Simulation summary

the aqueous cleavage of the Si-N bond of Si(NH2)2F-N(SiH3)2 (a cluster model of silicon nitride) by H3PO4 with H3O⁺, 3 further explicit waters, etchant at 1 mol/L, its parts already together, associative path by ωB97M-V/SMD//B3LYP-D4 (remark: this method missed its lab check; no saddle was found, so a constrained structure stands in for it) → electronic energy of the first transition state relative to the separated reactants (Si-O forms) -86.5 kJ/mol, electronic energy of the third transition state relative to the separated reactants (Si-O forms) -144.1 kJ/mol
the aqueous cleavage of the Si-Si bond of SiF3-SiH2SiH3 (a cluster model of silicon) by OH⁻, 3 further explicit waters, etchant at 1 mol/L, associative path by ωB97M-V/SMD//B3LYP-D4 (remark: this method missed its lab check; no saddle was found, so a constrained structure stands in for it) → electronic energy of the first transition state relative to the separated reactants (Si-O forms) -24.0 kJ/mol
Si–Si cleavage step in silicon wet etching by aqueous OH⁻ with N(CH₃)₄⁺ (cluster model SiH(OH)₂-SiH₃), associative mechanism, 3 additional explicit waters, preformed etchant complex at 1 mol/L by ωB97M-V/SMD//B3LYP-D4 (remark: this method missed its lab check; no saddle was found, so a constrained structure stands in for it) → electronic energy of the first transition state relative to the separated reactants (Si-O forms) -50.5 kJ/mol